Compound; Case; Method; Perpendicular kinetic energy E⊥ of Cu at 98.04 fs [eV]; Perpendicular kinetic energy E⊥ of Cu at 120.01 fs [eV]; Perpendicular kinetic energy E⊥ of Cu at 147.49 fs [eV]; Perpendicular kinetic energy E⊥ of Cu at 175.93 fs [eV]; Perpendicular kinetic energy E⊥ of Cu at 217.78 fs [eV]
bare Cu(110) surface; recoil ejection of Cu from the surface, kick along the outward normal to the Cu atom, which has 11 Cu-Cu bonds to the surface and lies 1.14 Å below the highest atom, 0.72 nm² cell at 0 K, one trajectory after a recoil of 5.978 eV; r²SCAN molecular dynamics; 2.35; 1.56; 0.94; 0.66; 0.49